First-principles data

According to DFT (r2SCAN), the (10-11) surface of La5Sn3C (space group P63/mcm) has a surface formation energy of 0.83 J/m^2. At the DFT (r2SCAN) level, the (11-28) surface of DyPtAs (space group P63/mmc) shows a surface formation energy of 1.12 J/m^2.